We ran LDA on C substituting for B (site 2 of 6) in Na3B20 (P2/m) (1 in 40) and found that its electronic DOS in a window of about ±0.4 eV centered on the Fermi energy is 0.047 states/eV per atom.

When a neutral In-on-Pd antisite in ZrPdIn2 (P4/mmm) (32-atom cell) is calculated with GGA-PBEsol, the electronic DOS in a window of about ±0.4 eV centered on the Fermi energy is 0.410 states/eV per atom.

We ran GGA-PBEsol on CoCr$_{5}$Mn$_{3}$ (Imm2, #44) and found that its electronic DOS in a window of about ±0.4 eV centered on the Fermi energy is 1.246 states/eV per atom, its spin polarisation near the Fermi level is 1.43 % and its largest local magnetic moment (spin contribution) is 1.490 μ_B.

We ran GGA-PBEsol on In$_{3}$MoPt$_{12}$ (P4/mmm, #123) and found that its electronic DOS in a window of about ±0.4 eV centered on the Fermi energy is 0.608 states/eV per atom.

When a Sn$_{Ga}$ center (9-fold site) in Co$_{2}$Ga$_{4}$Hf$_{3}$ (P-6, #174) (8.33% Sn-doped) is calculated with vdW-DF2, the electronic DOS in a window of about ±0.4 eV centered on the Fermi energy is 0.485 states/eV per atom.

When a neutral Ga$_{Pt}$ center in BaGa$_{3}$Pt (I4mm, #107) (supercell size: 25 atoms) is calculated with optB88-vdW, the electronic DOS in a window of about ±0.4 eV centered on the Fermi energy is 0.474 states/eV per atom.

When BiLa$_{3}$Ni (R-3m, #166) is calculated with r²SCAN, the electronic DOS in a window of about ±0.4 eV centered on the Fermi energy is 1.054 states/eV per atom.

When a neutral V$_{Zn}$ center (site 2 of 4) in Hf$_{3}$ScZn$_{8}$ (P3m1, #156) (supercell size: 36 atoms) is calculated with r²SCAN, the electronic DOS in a window of about ±0.4 eV centered on the Fermi energy is 0.817 states/eV per atom.